Calculated properties

[DFT-r2SCAN] monoclinic ordered Cd0.2Zn0.8O in C2/m, no. 12 (remark: without LO-TO splitting): highest-frequency Γ mode without LO–TO splitting = 516 cm^-1